tetragonal TiTaN<sub>2</sub> in I4<sub>1</sub>/amd, No. 141, vacancy-mediated antimony diffusion, ordered compound, not a random alloy, X_N–V_N pair (X = migrating atom); DFT (r2SCAN) (remark: this method missed its lab check; diffusion in real samples may be far faster); activation energy of diffusion with equilibrium vacancies (against N2) 4.21 eV
MoN in Pnma, La migration by the vacancy mechanism, on Mo's site, paired with a vacancy of Mo, axes b < c < a, rich limits set by the pure elements or spontaneous vacancies, ignoring other compounds; RPBE on r2SCAN geometries (remark: the same calculation in r2SCAN missed its lab check; the perfect host can distort, which makes this less sure; a structure wasn't relaxed in its final electronic state; diffusion in real samples may be far faster); activation energy of diffusion with equilibrium vacancies (Mo-rich) 2.34 eV; activation energy of diffusion with equilibrium vacancies (N-rich) 1.90 eV
tetragonal TiAl<sub>3</sub> in I4/mmm, No. 139, vacancy-mediated beryllium diffusion, Al-site species + V_Al pair, chemical-potential range cut off by elemental precipitation or spontaneous vacancies, stability against other compounds not imposed; optB86b-vdW on r2SCAN geometries (remark: the same calculation in r2SCAN missed its lab check; diffusion in real samples may be far faster); activation energy of diffusion with equilibrium vacancies (Ti-rich) 2.87 eV; activation energy of diffusion with equilibrium vacancies (Al-rich) 3.40 eV
orthorhombic IrSi in Pnma, No. 62, vacancy-mediated palladium diffusion, Ir-site species + V_Ir pair, cell setting b < a < c, chemical-potential range cut off by elemental precipitation or spontaneous vacancies, stability against other compounds not imposed; optB86b-vdW on r2SCAN geometries (remark: the same calculation in r2SCAN missed its lab check; an upper bound; diffusion in real samples may be far faster); activation energy of diffusion with equilibrium vacancies (Ir-rich) 4.54 eV; activation energy of diffusion with equilibrium vacancies (Si-rich) 3.24 eV
NbN in P-6m2, Os migration by the vacancy mechanism, on Nb's site, paired with a vacancy of Nb, rich limits set by the pure elements or spontaneous vacancies, ignoring other compounds; PBEsol on r2SCAN geometries (remark: the same calculation in r2SCAN missed its lab check; diffusion in real samples may be far faster); activation energy of diffusion with equilibrium vacancies (Nb-rich) 6.02 eV; activation energy of diffusion with equilibrium vacancies (N-rich) 3.35 eV
HfC in Fm-3m, Co migration by the vacancy mechanism, on C's site, paired with a vacancy of C, rich limits set by the pure elements or spontaneous vacancies, ignoring other compounds; PBEsol on r2SCAN geometries (remark: the same calculation in r2SCAN missed its lab check; a lower path may be missing; diffusion in real samples may be far faster); activation energy of diffusion with equilibrium vacancies (Hf-rich) 1.99 eV; activation energy of diffusion with equilibrium vacancies (C-rich) 3.21 eV
cubic TiN in Fm-3m, No. 225, vacancy-mediated beryllium diffusion, N-site species + V_N pair, chemical-potential range cut off by elemental precipitation or spontaneous vacancies, stability against other compounds not imposed; RPBE on r2SCAN geometries (remark: the same calculation in r2SCAN missed its lab check; diffusion in real samples may be far faster); activation energy of diffusion with equilibrium vacancies (Ti-rich) 1.98 eV; activation energy of diffusion with equilibrium vacancies (N-rich) 3.74 eV
hexagonal Hf in P6<sub>3</sub>/mmc, No. 194, vacancy-mediated molybdenum diffusion, substituting for Hf, as a complex with a vacant Hf site; optB86b-vdW on r2SCAN geometries (remark: the same calculation in r2SCAN missed its lab check on differences between solutes); activation energy of diffusion with equilibrium vacancies 2.81 eV; activation energy of diffusion at a fixed vacancy concentration 0.49 eV
RhAl in Pm-3m, Re migration by the vacancy mechanism, on Rh's site, paired with a vacancy of Rh, rich limits set by the pure elements or spontaneous vacancies, ignoring other compounds; optB86b-vdW on r2SCAN geometries (remark: the same calculation in r2SCAN missed its lab check; diffusion in real samples may be far faster); activation energy of diffusion with equilibrium vacancies (Rh-rich) 6.09 eV; activation energy of diffusion with equilibrium vacancies (Al-rich) 4.36 eV
ZrN in Fm-3m, Y migration by the vacancy mechanism, on Zr's site, paired with a vacancy of Zr, rich limits set by the pure elements or spontaneous vacancies, ignoring other compounds; RPBE on r2SCAN geometries (remark: the same calculation in r2SCAN missed its lab check; diffusion in real samples may be far faster); activation energy of diffusion with equilibrium vacancies (Zr-rich) 6.03 eV; activation energy of diffusion with equilibrium vacancies (N-rich) 4.06 eV
cubic TiC in Fm-3m, No. 225, vacancy-mediated scandium diffusion, Ti-site species + V_Ti pair, chemical-potential range cut off by elemental precipitation or spontaneous vacancies, stability against other compounds not imposed; optB86b-vdW on r2SCAN geometries (remark: the same calculation in r2SCAN missed its lab check; an upper bound; a lower path may be missing; diffusion in real samples may be far faster); activation energy of diffusion with equilibrium vacancies (Ti-rich) 10.80 eV; activation energy of diffusion with equilibrium vacancies (C-rich) 9.94 eV
hexagonal Ti<sub>2</sub>AlC in P6<sub>3</sub>/mmc, No. 194, vacancy-mediated iridium diffusion, substituting for Al, as a complex with a vacant Al site; DFT (r2SCAN) (remark: this method missed its lab check; diffusion in real samples may be far faster); activation energy of diffusion with equilibrium vacancies (against bulk Al) 3.66 eV